Computed values

| compound | space group | case | method | remark | d(H–As) at the defect (64-atom host supercell, 1 k-point) [Å] |
|---|---|---|---|---|---|
| zinc-blende aluminium arsenide | F-43m, cubic | vacancy on the Al sublattice paired with an interstitial H atom, q = 0, C3v | RPBE at r²SCAN's lattice | the ground state's spin is unsure | 1.528 |